Calculations on NbTa2Mg3N6 (No. 12) with rev-vdW-DF2 (remark: doubtful: it includes the strain energy of another functional's geometry) yield an excess enthalpy over a mechanical mixture of R-3m MgTaN2 and R-3m MgNbN2 of -6.233 meV per atom.